DFT results

Formula & Theory & Remark & Length of the breaking C-N bond in the transition state [angstrom] & Rigid-slab imaginary frequency at the first-order saddle point, given as a positive number [cm⁻¹] & net Bader charge on the adsorbate in the activated complex [e] & ZPE correction to the forward barrier [eV] \\
\hline
the reaction CH3N* → CH3* + N* on N-terminated ε-TaN(10-11) & rev-vdW-DF2 & - & 2.02 & 580 & -1.27 & -0.12 \\
breakdown of CH3CH(CH3)NCCHNC(CH3)CH3 already adsorbed on Co/Si-terminated CoSi(100) into CH3CH(CH3)NCCHN* and CH3CCH3* & rev-vdW-DF2 & - & 2.13 & 198 & -1.40 & -0.10 \\
the reaction CH3NH* → CH3* + NH* on Si-terminated hexagonal MoSi2(10-11) & rev-vdW-DF2 & - & 2.25 & 494 & -1.00 & -0.16 \\
CCN* dissociation to C2* + N* over the Ru/Si-terminated CsCl-type RuSi(110) slab & rev-vdW-DF2 & a much lower path may exist & 1.83 & 529 & -2.78 & -0.07 \\
CH3N(a) → CH3(a) + N(a) on Al3Sc(111)-Al/Sc & rev-vdW-DF2 & - & 2.34 & 368 & -2.08 & -0.13 \\